First-principles data

r²SCAN run on Mn3V9Si4 (Pm-3m) (remark: doubtful) finished: mean atomic volume = 12.5 Å³ per atom
r²SCAN run on rhombohedral Pb₃Sn₂Se₅(112̄0) slab (No. 166), d_slab = 6.4 Å finished: nearest-neighbor distance averaged over all atoms = 2.763 Å, distance between the top and bottom atomic planes of the slab = 4.272 Å, shortest interatomic distance d_min = 2.565 Å
LDA run on hexagonal Sc₂GeN(112̄0) slab (No. 194), d_slab = 8.0 Å finished: near-Fermi-level density of states (DOS, window half-width ≈ 0.2 eV) = 0.644 states/eV per atom
HSE06 run on Ba2NiN2 (I4/mmm), (001) surface, 12.6 Å film finished: maximum site-projected spin moment = 1.265 μ_B
PBEsol run on hexagonal VNiP (No. 189), Ag replacing Ni (Ag_Ni), 1 in every 9 substituted (remark: doubtful: the average over energy may be far from the value at the Fermi level itself, and can even change the other way) finished: near-Fermi-level density of states (DOS, window half-width ≈ 0.4 eV) = 0.927 states/eV per atom
r2SCAN+D3(BJ) run on wurtz-stannite Cu₂ZnSiS₄, Ga replacing Zn (GaZn), 1 in every 4 substituted finished: computed widest band gap in the vicinity of the Fermi level = 0.668 eV, computed E_gap (HOMO-LUMO) = 0.216 eV [measured: undoped Cu2ZnSiS4 (orthorhombic, wurtzite-derived, Pmn21): band gap = 3.25 eV]
vdW-DF-cx run on hexagonal TiNbMo₂N₄ (No. 187) (remark: doubtful: it includes the strain energy of another functional's geometry) finished: enthalpy of formation = -1.29 eV atom⁻¹
r²SCAN run on tetragonal Rb₂ReFCl₅ (No. 107) finished: maximum site-projected spin moment = 1.625 μ_B
rVV10 run on UIr2Si2 (P4/nmm), (100) surface, 6.1 Å film (remark: not the ground state) finished: near-Fermi-level density of states (DOS, window half-width ≈ 0.2 eV) = 1.177 states/eV per atom, degree of spin polarisation around EF = 42.73 %, maximum site-projected spin moment = 2.150 μ_B
PBEsol+DMFT run on monoclinic AlTiNbO₆ (No. 9), Ge replacing Al (GeAl), 1 in every 4 substituted finished: largest lasting magnetic moment of any d shell in the paramagnetic regime = 0.942 μ_B, max. instantaneous d moment = 1.390 μ_B
PBEsol run on Zr2Sn (Pnma), (100) surface, 11.8 Å film finished: near-Fermi-level density of states (DOS, window half-width ≈ 0.2 eV) = 1.120 states/eV per atom
r2SCAN+D3(BJ) run on hexagonal TiV₂(101̄0) slab (No. 194), d_slab = 8.7 Å finished: workfunction = 4.00 eV